At the r²SCAN+rVV10 level, trigonal Ca4Mg2Sb2S3 (P-3m1) shows a density of 3.28 g/cm³, an energy above competing phases of 98 meV/atom and a cohesive energy of 4.14 eV/atom.